First-principles data

crystal  symmetry  functional  result  experiment
CaBiO3  R-3  Hartree-Fock  computed smallest direct gap 8.529 eV  -
CoNi  C2/m  r²SCAN  magnetic moment 1.30 μB per atom  CoNi (Fm-3m): saturation moment per atom = 1.2 μB (extrapolated to 0 K and infinite field, magnetic induction)
monoclinic Nb2 Se6 Ti1  C2/m, monoclinic  r2SCAN+D3(BJ)  mean distance from the Ti site to its 6 nearest neighbours 2.550 Å  -
tetragonal Hg2 Mg1 N4 W1  I-42m, tetragonal  mBJ  hole mass (harmonic mean over directions) 3.193 m_e  -